{"formula": "Janus PtSSe", "xc": "PBE+D3(BJ)", "average Fermi velocity [10⁵ m/s]": 3.950}